CaYGa intermetallic (space group P63/mmc)
functional: r²SCAN
plasmonic quality −ε1/ε2 at 633 nm: 0.07
sunlight absorbed by an opaque piece: 46 %
daylight through a 10 nm film: 30 %
width of hyperbolic range: 0.00 eV
mean interband ε2 from 800 to 2500 nm: 27

TiMnNiAl intermetallic (space group F-43m)
functional: r²SCAN
plasmonic quality −ε1/ε2 at 633 nm: 0.11
sunlight absorbed by an opaque piece: 43 %
daylight through a 10 nm film: 25 %
mean interband ε2 from 800 to 2500 nm: 32